{"compound": "Cp adsorbed on Si-terminated CoSi2(111) precovered with 2.0 Co(Cp) per nm²", "system": "periodic surface cell of 1.49 square nanometres", "method": "RPBE//rev-vdW-DF2", "remark": "the same calculation in rev-vdW-DF2 missed its lab check on clean surfaces; the clean surface's cell may differ in width", "E_ads − E_ads(clean surface), positive if weaker [eV]": 0.46}
{"compound": "the reaction CH3CH2C(O)CHCHCCH* + O* → CH3CHC(O)CHCHCCH* + OH* on Mo(110)", "method": "harmonic transition-state theory on optB88-vdW//rev-vdW-DF2", "remark": "the same calculation in rev-vdW-DF2 missed its lab check on barriers; the barrier may be too low, as DFT didn't follow the whole path", "log10 of the site-normalized forward rate constant in s⁻¹ at unit coverages, 200 °C": -3.2, "log10 of the site-normalized forward rate constant in s⁻¹ at unit coverages, 300 °C": -0.4, "log10 of the site-normalized forward rate constant in s⁻¹ at unit coverages, 400 °C": 1.6, "log₁₀(k_−1/s⁻¹), reverse step, per site with θ = 1 for each reacting adsorbate, T = 300 °C": 6.6}
{"compound": "isolated F⁰–In⁰ atom pair", "system": "lowest-energy state found, zero impact parameter, as a function of c.m. collision energy", "method": "scalar-relativistic Hartree-Fock", "remark": "not checked against measurements", "closest-approach distance at 1000 eV [angstrom]": 0.4806, "closest-approach distance at 3000 eV [angstrom]": 0.3129}
{"compound": "aqueous cleavage of the Ge-Si bond of Ge(OSiH3)2(SiH3)-SiH3 (a cluster model of SiGe under its native oxide) by F⁻", "system": "1 M etchant, 3 more waters treated explicitly, associative channel", "method": "r2SCAN-D4/SMD//B3LYP-D4", "remark": "this method missed its lab check; the change with temperature is unreliable; B3LYP-D4 and ωB97M-V disagree, so the saddle may be misplaced; ωB97M-V's barriers for Ge and SiGe are far above those from measured etch rates", "base-10 logarithm of the per-bond Eyring rate in s⁻¹ at 80 °C and an etchant concentration of 1 mol L⁻¹": -8.2}
{"compound": "adsorbed NH + adsorbed O → adsorbed OH + adsorbed N over Ir(111)", "method": "optB88-vdW//rev-vdW-DF2", "remark": "the same calculation in rev-vdW-DF2 missed its lab check", "reaction barrier referenced to the separately adsorbed reactants [eV]": 1.59}
{"compound": "InGaZnO4 (amorphous, quench rate = 3 K/ps)", "system": "Ga atom (bonded to 4 O; 3.39 Å from the defect) at interstitial H (charge -1; as H on metal; nearest metals Zn at 1.8 Å, In at 2.0 Å, Zn at 2.1 Å, Ga at 3.1 Å and Ga at 3.4 Å)", "method": "r2SCAN", "remark": "not checked against measurements; a learned potential made the glass; usually not the lowest form at this charge; includes a lasting rearrangement of the glass; without the cell's charged background, about 0.2 eV higher per unit of positive charge; with the core hole its sign may differ", "initial-state Ga 1s core-level shift (CLS) from the mean Ga binding energy in the defect-free film [eV]": 0.13, "initial-state Ga 1s core-level binding energy shift relative to the same atom in the defect-free structure [eV]": 0.12}
{"compound": "gaseous W(NO)", "system": "name: nitrosyltungsten", "method": "PBE0-D3(BJ)//ωB97X-D3(BJ)", "remark": "not checked against measurements; a ground state's spin is unsure", "vertical ionization energy [eV]": 8.16, "adiabatic ionization potential [eV]": 8.08, "EA (vertical) [eV]": 1.47, "adiabatic electron affinity (AEA) [eV]": 1.52, "anion VDE [eV]": 1.56}
{"compound": "α-tellurium dioxide", "space_group": "P41212", "system": "As at the Te position (As_Te)", "method": "r2SCAN with HSE06 band edges", "remark": "the host's gap may be too narrow; this method missed its lab check", "(+/-) charge transition level above the VBM [eV]": 1.39, "(+/-) charge transition level below the CBM [eV]": 2.77}
{"compound": "amorphous SiO2 with 4.1 OH per nm²", "system": "reaction [C4H7O2]* + MoCl5 → Cl* + [C4H7O2]MoCl4 at a full inhibitor layer of butanoic acid (bound by nPrCOOH + OH* → C4H7O2* + H2O; 3.4 per nm²), 1.45 nm² cell", "method": "HSE06-D3(BJ)//r2SCAN+rVV10", "remark": "not checked against measurements; one patch of a glass that a learned potential made; the separated products may be too high; the slab has a lower form", "ΔE_rxn (separated reactants → separated products) [eV]": 0.17}
{"compound": "m-hafnium dioxide", "system": "C interstitial (C_i), charge +2, C1 symmetry, local vibrational mode: the highest of 3", "method": "r2SCAN", "remark": "its lab check passed, but had no case like this", "vibrational frequency in the harmonic approximation [1/cm]": 1274, "harmonic LVM frequency (defect carbon as ¹³C instead of ¹²C) [1/cm]": 1243, "harmonic LVM frequency with one ¹⁶O located 1.31 Å from the defect C replaced by ¹⁸O [1/cm]": 1255}
{"compound": "Si-Si bond cleavage in SiH2(SiH3)-SiH3 (a cluster model of silicon) by HF in aqueous solution", "system": "1 M etchant, +3 explicit H2O, direct reaction, no adduct formed", "method": "r2SCAN-D4/SMD//B3LYP-D4", "remark": "this method missed its lab check", "Gibbs free energy of the reactant complex relative to the separated reactants at 25 °C [kJ/mol]": 28.3, "transition-state free energy relative to infinitely separated reactants at 25 °C (Si–F bond forms as Si–Si bond breaks, with 3 H transfers) [kJ/mol]": 103.5, "relative free energy of the product complex (PC) at 25 °C, with the sum of the isolated reactants set to zero [kJ/mol]": -33.4}
{"compound": "N vacancy near the interface of SiO2 on polar GaN surfaces", "system": "3.9 Å into the GaN from interface 1, the Ga face, (0001), of GaN against SiO2, at a site bonded to 4 Ga, Fermi level at the VBM of GaN, against N2 molecules", "method": "r2SCAN", "remark": "one site in one model; not checked against measurements", "defect formation energy in charge state +2 [eV]": 1.88, "defect formation energy in charge state +1 [eV]": 1.84, "defect formation energy in charge state 0 [eV]": 4.07, "defect formation energy in charge state -1 [eV]": 6.44}
{"compound": "gas-phase dissociative ionization e⁻ + Bi(NMe2)3 → Bi(NMe2)2⁺ + NMe2 + 2 e⁻", "method": "ωB97M-V//ωB97X-D3(BJ)", "remark": "not checked against measurements", "thermochemical threshold E_th(0 K) [eV]": 8.14}
{"compound": "HZO", "space_group": "Pc", "system": "oxygen–zirconium divacancy (V_O–V_Zr), alloy with ordered site occupancies, energetically preferred defect structure taken separately for each charge", "method": "HSEsol", "remark": "not checked against measurements", "(2-/3-) charge transition level above the VBM [eV]": 5.04, "d(E_T − E_V)/dp, -2/-3 level [meV/GPa]": 5, "pressure coefficient of the energy separation from the (-2/-3) level up to the CBM [meV/GPa]": 9}
{"compound": "bare ruthenium(0001)", "system": "reaction Ru(EtCp)2 → C14H17Ru* + H* (by C-H scission; Ru(EtCp)2 = bis(ethylcyclopentadienyl)ruthenium) at a full inhibitor layer of butanoic acid (bound by nPrCOOH → C4H7O2* + ½ H2; 6.3 per nm²), surface cell area 1.57 nm², p = 10 Pa", "method": "transition-state theory on rev-vdW-DF2//r2SCAN+rVV10", "remark": "not checked against measurements; a structure isn't fully relaxed; from a constrained structure, not a true saddle; the final products' energy is unknown; the inhibitors move aside, over an unknown barrier; with estimated vibrations", "log10 of the site-normalised net rate (s⁻¹) at 150 °C, parallel reactions not considered": -47.5, "log10 of the site-normalised net rate (s⁻¹) at 250 °C, parallel reactions not considered": -38.7, "log10 of the site-normalised net rate (s⁻¹) at 350 °C, parallel reactions not considered": -32.7}
{"compound": "product complex of the gas-phase protolysis Ir(MeCp)(chd) + N2H4 → Ir(NH2NH)(chd) + MeCpH", "system": "singlet; MeCpH: 1-methylcyclopentadiene, chd: 1,3-cyclohexadiene", "method": "PW6B95-D3(BJ)//ωB97X-D3(BJ)", "remark": "not checked against measurements", "ΔH_298 with respect to the isolated reactants [kJ/mol]": 94.1}
{"compound": "N occupying the oxygen site in amorphous 1:1:4 In-Ga-Zn oxide", "system": "on a threefold O site with Zn (1.90, 1.91 Å) and In (2.07 Å) neighbors in the defect-free host, Fermi energy at the conduction band edge, with respect to ½N2 and ½O2", "method": "r2SCAN", "remark": "a learned potential made the glass; not checked against measurements, and a related check on crystals missed; one site in one model; may include the glass's own relaxation", "formation energy in charge state -1 [eV]": 3.99}
{"compound": "Cl-terminated Si0.5Ge0.5(100)-(2×1) surface with one Cl per dimer atom", "system": "etch step (*Ge)2GeCl2 + Cl2(g) → (*Ge)GeCl3 + *GeCl (Cl2 breaking the Ge-Ge back bond; once the site has reacted with 1 Cl2), at a site where one Ge atom starts bonded to Cl at 2.14, Cl at 2.25, Ge at 2.43, Ge at 2.53 Å, 1.22 nm² cell", "method": "transition-state theory on ωB97M-V//r2SCAN+rVV10 with a CCSD(T) cluster correction", "remark": "r2SCAN+rVV10 missed its lab check on barriers; a lower path may exist; includes the strain of a crowded layer; one random arrangement of the alloy", "log10 of the reaction rate per free site (s⁻¹) from the gas at 1 Torr and 25 °C": -3.5, "log10 of the reaction rate per free site (s⁻¹) from the gas at 1 Torr and 250 °C": -0.9, "log10 of the reaction rate per free site (s⁻¹) from the gas at 1 Torr and 600 °C": 0.6, "log10 of the surface reaction rate constant in s⁻¹ at 25 °C, from the adsorbed state": 3.4, "log10 of the surface reaction rate constant in s⁻¹ at 250 °C, from the adsorbed state": 6.9}
{"compound": "bare MgO(100) surface", "system": "C atom (bonded to 2 F, and to O and Mg of the surface) of intact adsorbed CF2, adsorbed at an areal density of 0.71/nm²", "method": "r2SCAN ΔSCF on r2SCAN+rVV10 geometries", "remark": "not checked against measurements; at best metastable, as a reacted form is lower", "C 1s BE shift from C with 2 bonded F neighbors in CF2 vapor [eV]": -5.17, "initial-state component of the C 1s binding energy shift with respect to C coordinated by 2 F atoms in gaseous CF2 [eV]": -2.48, "final-state term of ΔBE(C 1s) vs. gas-phase CF2 (reference C bonded to 2 F) [eV]": -2.69}
{"compound": "gaseous RhH2Cl(CO)2", "method": "ωB97X-D3(BJ)", "remark": "a species has a lower, rearranged form", "electric dipole magnitude [D]": 3.96}
{"compound": "amorphous In-Ga-Zn oxide (In:Ga:Zn = 3:2:1)", "system": "Ga atom (neighbours O at 1.82, 1.85 and 1.87 Å; nearest metal In at 3.01 Å; 1.54 Å from the defect) with the most spin in its sphere at an O vacancy (charge +1; the missing O was bonded to 3 In and 1 Ga; nearest metals Ga at 1.5 Å, In at 1.9 Å, In at 2.3 Å, In at 2.9 Å and Ga at 3.7 Å)", "method": "HSE06 on r2SCAN geometries", "remark": "not checked against measurements; a learned potential made the glass; this method's Ga and In couplings were 30 to 70% too small in two measured radicals; the isotropic part lacks core polarization; this form is never the stable one in HSE06", "Ga-69 isotropic HFCC [MHz]": 907, "⁶⁹Ga principal HFCC (smallest in magnitude) [MHz]": 850, "principal ⁶⁹Ga HFCC (middle in magnitude) [MHz]": 854, "principal value of A(⁶⁹Ga) with the largest magnitude [MHz]": 1017}
{"compound": "the gas-phase reaction [CoCl2]2 → 2 CoCl2", "method": "PBE0-D3(BJ)", "remark": "not checked against measurements; a ground state's spin is unsure", "ΔH_diss(298 K) [kJ/mol]": 126.4, "entropy change of the reaction at 298 K and 1 bar [J/(mol K)]": 142}
{"compound": "polar orthorhombic Hf0.5Zr0.5O2 (space group 29) with a cation-site Si fraction of 3.12%", "system": "σ = 0, single SQS configuration, Zr16Hf15SiO64", "method": "r2SCAN+rVV10", "volume per cation [Å^3]": 33.31, "avg. polar displacement of anions vs. ideal fluorite lattice sites [angstrom]": 0.275}
{"compound": "beta-Si3N4", "space_group": "P63/m", "system": "Si on N's site next to interstitial H, charge -1, spin 1/2, on the N site with 3 Si at a mean 1.74 Å, about C1 symmetry, nucleus: Si with 4 N at 1.71 to 1.74 Å, 4.75 Å from the atom with the most spin", "method": "HSE06", "remark": "this charge is never the stable one; the isotropic part lacks core polarization", "smallest-magnitude principal value of the ²⁹Si hyperfine tensor [MHz]": -20.4, "middle principal silicon-29 HFC value by magnitude [MHz]": -20.6, "largest-magnitude principal component of A(²⁹Si) [MHz]": -24.2}
{"compound": "the aqueous oxidation of the Ga-P bond of GaCl2(H2O)-PH2 (a cluster model of GaP) by H2O2", "system": "3 further explicit waters, etchant at 1 mol/L, multistep oxidation", "method": "PBE0-D3(BJ)/SMD//B3LYP-D4", "remark": "this method missed its lab check; includes the metal's uptake of water; the metal may hold too few waters", "Gibbs free energy of the reactant complex relative to the separated reactants at 25 °C [kJ/mol]": 0.8, "Gibbs energy of the first transition state relative to the separated reactants (P-O forms, O-O breaks and H transfer, 25 °C) [kJ/mol]": 80.1, "Gibbs energy of the first intermediate relative to the separated reactants (with the bond whole and no new group other than water on the metal after the oxidant has split, 25 °C) [kJ/mol]": -335.7, "Gibbs energy of the second intermediate relative to the separated reactants (with the bond whole and no new group other than water on the metal after the oxidant has split, 25 °C) [kJ/mol]": -320.9, "free-energy change at 25 °C on going from the isolated reactants to the third transition state (formation of the Ga-O bond) [kJ/mol]": -301.8, "Gibbs energy of the third intermediate relative to the separated reactants (with the bond whole and a new group other than water on the metal after the oxidant has split, 25 °C) [kJ/mol]": -308.3}
{"compound": "substitutional Cl on the O site in amorphous In-Ga-O (In:Ga = 1:1)", "method": "DD-PBE0", "remark": "a learned potential made the glass; not checked against measurements; some of its traps are shallow in r2SCAN, and may ionise in a larger cell", "standard deviation among sites of the thermodynamic charge transition level (+1/-1) [eV]": 0.38}
{"compound": "wurtzite AlN with 4.17% Lu on the cation sublattice", "system": "σ = 0, single SQS configuration, Al46Lu2N48", "method": "PBEsol", "stiffened longitudinal acoustic velocity along c [km/s]": 9.89}
{"compound": "third transition state in the aqueous cleavage of the Si-O bond of Si(NH2)3-OSiH3 (a cluster model of silicon oxynitride) by HF2⁻", "system": "3 further explicit waters, etchant at 1 mol/L, associative path; at this point: Si-O breaks and H transfer", "method": "B3LYP-D4/C-PCM", "silicon–oxygen separation along the bond to the leaving group [angstrom]": 2.302, "imaginary frequency magnitude [1/cm]": 115}
{"compound": "gas-phase reaction Mg(dmap)2 → Mg(dmap) + dmap", "system": "dmap: 1-dimethylamino-2-propoxo", "method": "a collision-limit estimate on ωB97M-V//PBE0-D3(BJ)", "remark": "not checked against measurements", "upper-bound log10 k(p→∞) at 200 °C, with k in s⁻¹": -33.7, "upper-bound log10 k(p→∞) at 300 °C, with k in s⁻¹": -24.0, "upper-bound log10 k(p→∞) at 400 °C, with k in s⁻¹": -17.2}
{"compound": "O vacancy near the amorphous Al2O3/amorphous InGaZn4O7 interface", "system": "a-Al2O3 side, 3.9 Å from interface 2, site with 4 Al nearest neighbors", "method": "TASK", "remark": "one site in one model; one charge is only metastable; a nearby site is lower; a lower state of another sort isn't counted; a lower structure may be missing; the same calculation in HSE06 missed its lab check", "Fermi level above the amorphous InGaZn4O7 VBM at which charge states +2 and +1 have equal formation energy [eV]": 3.33, "Fermi level above the amorphous InGaZn4O7 VBM at which charge states +2 and 0 have equal formation energy [eV]": 3.12}
{"compound": "interstitial molecular O2 in amorphous indium gallium oxide (In:Ga = 1:2)", "system": "void-adjacent site where it sits as triplet O2 in charge state 0, neither O bonded to a metal", "method": "HISS", "remark": "a learned potential made the glass; not checked against measurements, and a related check on crystals missed; one site in one model", "(0/-) charge transition level below the CBM [eV]": 0.97}
{"compound": "second intermediate in the aqueous cleavage of the Ge-O bond of GeCl(OH)2-OGeH3 (a cluster model of GeO2) by acid hydrolysis with H3O⁺", "system": "3 further explicit waters, etchant at 1 mol/L, associative path; at this point: adduct", "method": "ωB97M-V/SMD//B3LYP-D4", "Ge-O Wiberg bond order (bond to the leaving group)": 0.44, "IAO net charge q(Ge) of the central atom [e]": 1.61, "intrinsic atomic orbital (IAO) charge of the departing oxygen [e]": -0.77}